Calculated properties

| Compound | Space group | Method | Remark | Log moment slope with log volume | Hydrostatic bulk modulus [GPa] |
|---|---|---|---|---|---|
| TmCr<sub>2</sub>Si<sub>2</sub> | I4/mmm | r2SCAN | 4f moments left out | 1.19 | 104 |
| WCo<sub>8</sub> | I4/mmm | r2SCAN | - | 0.96 | 163 |
| CoZr3S6 | R-3 | r2SCAN | - | 0.52 | 66.3 |
| PbFe(BO<sub>3</sub>)<sub>2</sub> | R-3 | r2SCAN+U | - | -0.01 | 129 |
| Sr4CaYCu4Co2O14 | C2/m | r2SCAN+U | - | 0.36 | 122 |
| Er<sub>6</sub>Mn<sub>23</sub> | Fm-3m | r2SCAN | 4f moments left out | 0.64 | 70.0 |
| Zr<sub>3</sub>NbS<sub>8</sub> | R-3m | r2SCAN+rVV10 | - | 4.18 | 29.1 |
| Dy<sub>3</sub>Ni<sub>13</sub>B<sub>2</sub> | P6/mmm | r2SCAN | 4f moments left out | 1.86 | 172 |
| Mn2ZrAl | Fm-3m | r2SCAN | - | 1.02 | 83.5 |
| SrAl | Pmmn | r2SCAN | - | 1.26 | 32.4 |
| Gd<sub>3</sub>ZrO | Pm-3m | r2SCAN | - | 0.38 | 63.1 |
| Sc<sub>4</sub>Co<sub>3</sub>Rh | Pmmm | r2SCAN | - | 1.92 | 110 |